Computed values

When NiRh₃ [Pmmm] is calculated with r2SCAN, the magnetisation is 0.37 T and the spin polarisation at Fermi level is -4 %.

We ran r2SCAN on Ca2LaAg9 [R-3m] and found that its mean Bader charge (Ca) is 1.37 e, its mean Bader charge (La) is 1.54 e and its mean Bader charge (Ag) is -0.48 e.

We ran r2SCAN on ScAuIn₂ [P4/mmm] and found that its formation energy is -0.51 eV per atom.

We ran r2SCAN on Ti₅Nb₂Au [I4/mmm] and found that its electrons per atom (filled shells, Ti 3d) is 2.9, its band centre from the Fermi level (filled shells, Ti 3d) is -1.25 eV, its electrons per atom (filled shells, Nb 4d) is 4.6, its band centre from the Fermi level (filled shells, Nb 4d) is -1.47 eV, its electrons per atom (filled shells, Au 5d) is 9.4 and its band centre from the Fermi level (filled shells, Au 5d) is -5.59 eV.

We ran r2SCAN on CePd₂Al₃ [P6/mmm] and found that its field gradient Vzz (Pd) is -2.74 ×10²¹ V/m², its field gradient's asymmetry (Pd) is 0.09, its quadrupole coupling size (Pd) is 43.7 MHz, its highest NQR line (Pd) is 13.1 MHz, its field gradient Vzz (Al) is -1.72 ×10²¹ V/m² and its field gradient's asymmetry (Al) is 0.16.

We ran HSE06 on Sr2BiInTe5 [Cmc21] and found that its calculated least direct gap is 1.47 eV, its calculated band gap with spin-orbit coupling is 1.11 eV and its calculated least direct gap with spin-orbit coupling is 1.14 eV.

When olivine magnesium manganese orthosilicate is calculated with r2SCAN+U, the elastic constant (C44) is 69.7 GPa, the elastic constant (C55) is 61.9 GPa and the elastic constant (C66) is 45.8 GPa.

We ran r2SCAN on Ra2GdTaO6 [Fm-3m] and found that its site moments (Gd) is 6.85 μB.

When Ba₂IrPdN [P4/mmm] is calculated with r2SCAN+rVV10, the colour CIELAB (L*) is 74, the colour CIELAB (a*) is 1, the colour CIELAB (b*) is -4 and the colour CIELAB (C*) is 4.

When HfMnB4 [P6/mmm] is calculated with r2SCAN, the unscreened plasma energy of free electrons is 2.95 eV, the least unscreened plasma energy over polarisations is 2.23 eV, the lowest plasmon is 23.29 eV, the sunlight absorbed by an opaque piece is 46 %, the daylight through a 10 nm film is 23 % and the width of hyperbolic range is 0.00 eV.

We ran r2SCAN+U on CaNi₂F₆ [P3̄1m] and found that its electron mass (in the ab plane) is 10 m_e and its electron mass (along c) is 7.0 m_e.

We ran r2SCAN+rVV10 on RaPb₂P₂ [R3̄m] and found that its calculated band gap is 0.24 eV.